First-principles data

In the lab, SiZrO4 (phase not stated) shows a band gap of 6.5 eV (approximate). Calculations on SiZrO4 (Cmmm) with PBE0@PBE yield a computed bandgap energy of 4.15 eV.